Simulation summary

compound, space group, system, functional, remark, result, measured
K3Na2I5, Immm, -, GAM, doubtful: it includes the strain energy of another functional's geometry, formation energy from the elements -1.42 eV per atom, -
Pt2PdNi3(11-20) slab, "P3m1, #156", film thickness 8.0 Å, DFT-HSE06, -, net magnetic moment μ 0.75 μ_B/atom, -
ordered Ba0.5Ca0.5As, "P-6m2, #187", -, DFT-HSE06, -, second-order elastic constant C44 26.86 GPa; ν (Hill average) 0.245; longitudinal acoustic velocity (polycrystalline average) 4.189 km s⁻¹; transverse elastic wave velocity in the polycrystal 2.433 km s⁻¹; Debye temperature from elastic constants 254.5 K, -
ordered NbTe0.5Se2.5, "Pm, #6", -, SevenNet-0 (machine-learned potential), doubtful: it includes the strain energy of another functional's geometry, formation energy from the elements -0.60 eV per atom, -
NbTe2, "P6_3/mmc, #194", -, DFT-r2SCAN, -, computed bandgap energy 0.00 eV, "NbTe2 (phase not stated): band gap 0 eV (metallic, no gap)"
LiBa2CuP2(11-20) slab, "P-6m2, #187", film thickness 8.6 Å, r2SCAN+D3(BJ), -, surface energy per unit area 0.88 J/m^2, -
V4Fe5Al(110) slab, "P4/mmm, #123", film thickness 4.0 Å, DFT-PBEsol, doubtful, electronic density of states near the Fermi level (within about 0.2 eV) 1.144 states/eV per atom; spin polarisation in the vicinity of the Fermi level -22.24 %; largest atomic spin magnetic moment 0.864 Bohr magnetons, -
SrPt2ZnGe(100) slab, "I-4m2, #119", film thickness 4.3 Å, DFT-PBEsol, -, computed bandgap energy 0.00 eV, -
SnSSe, "C2/c, #15", -, rVV10, -, volume 25.4 Å^3/atom, -
ZnSnSbBi, "R3m, #160", -, MACE-MPA-0 (machine-learned potential), -, bulk modulus K 37 GPa, -
chalcopyrite CuBS2, -, "O dopant on a S site, 1/16 substitution", DFT-r2SCAN, -, substitution energy E_sub -1.60 eV, -
Rb2KNaCu2As2, "Pm, #6", -, DFT-PBEsol, -, average bond length from K to its 15 closest atoms 3.689 angstrom; average bond length from Na to its 15 closest atoms 3.647 angstrom, -
Sc3ZrO, "Pm-3m, #221", "neutral native Sc interstitial, relative to the pure elements, supercell of 35 atoms", DFT-PBEsol, -, formation enthalpy 3.45 eV, -
TaNi2Au, "Fmmm, #69", -, BEEF-vdW, -, volume 14.3 Å^3/atom, -
Ta3Sn, P4/mmm, "As substituting for Sn, 1 in 8", DFT-PBEsol, -, substitution energy E_sub -0.14 eV, -
Nb5Sn(100) slab, "Cmmm, #65", film thickness 9.2 Å, DFT-PBEsol, -, E_vac − E_F 4.64 eV, -